First-principles data

| Compound | Space group | Case | Theory | Result |
|---|---|---|---|---|
| Y₂HfB₆ | #166 | - | DFT-PBEsol | V/N 11.1 Å³/atom |
| ZnSiN₂ | #156 | biaxial ε_∥ = +2%, (0001) plane | PBEsol+U | direction-averaged hole mass m_h (harmonic mean) 0.688 m0; E_strain 9.996 meV/atom; direction-averaged in-plane stress σ_ip (positive for tension) 8.031 GPa |